Simulation summary

| Compound | Case | Theory | Computed band gap [eV] |
|---|---|---|---|
| HfTi2VO8 | (001) film, about 10 Å thick (on the ordered crystal's own axes), with Se for the outermost O | HISS | 0.00 |